Computed values

[DFT (PBEsol)] Ba1 O6 Sb2 (11-20) surface (P-31m), film 10.8 angstroms in thickness: conduction band minimum below the vacuum level = 4.9 eV
[DFT-LDA] Be1 Cl2 (P-3m1), two-dimensional (2D) nanosheet, 3L: conduction band minimum below the vacuum level = 1.7 eV
[r2SCAN meta-GGA] As1 La1 Te1 (010) surface (Pnma), film 8.3 angstroms in thickness: conduction band minimum below the vacuum level = 3.4 eV
[rev-vdW-DF2] alpha-SnS (Pnma), sheet, 5 layers: conduction band minimum below the vacuum level = 3.7 eV; vs lab value: SnS (Pnma): electron affinity = 3.65 eV (single crystal, 300 K, XPS and IPES)